## Ga2Ru [Fddd, orthorhombic]
DFT (LDA) results
remark: doubtful: the gap is so narrow that the bands may be crossed or inverted
computed lowest direct bandgap: 0.896 eV

## Ag3O [P-31m, trigonal], neutral vacancy on the Ag sublattice (V_Ag), O-rich case, periodic cell with 24 atoms
DFT (r2SCAN) results
defect formation enthalpy ΔHf: 1.2 eV

## MnW2Ti [F-43m, cubic]
r2SCAN+rVV10 results
mean density of states in a window of roughly ±0.4 eV centred on EF: 0.650 states/eV per atom

## cotunnite PbCl2 (001) surface, 14.9 Å slab
hybrid DFT (HSE06) results
mean nearest-neighbour (NN) spacing: 2.788 Å
film thickness (nucleus to nucleus): 13.79 Å
closest atom–atom distance: 2.630 Å